| Formula | Case | Theory | Remark | Initial-state gallium 1s core-electron binding energy minus its mean value in the film without defects [eV] | Initial-state ΔBE(Ga 1s) vs. the same atom without the defect [eV] |
|---|---|---|---|---|---|
| amorphous InGaZnO4 (a-InGaZnO4) | Ga atom (bonded to 5 O; 3.56 Å from the defect) at an O vacancy holding two H (charge 0; as two H on metals; the missing O was bonded to 2 In and 1 Ga; nearest metals In at 2.0 Å, Ga at 2.0 Å, In at 2.9 Å, Ga at 3.6 Å and Ga at 3.9 Å) | r²SCAN | not checked against measurements; a learned potential made the glass; includes a lasting rearrangement of the glass; with the core hole its sign may differ | 0.06 | 0.24 |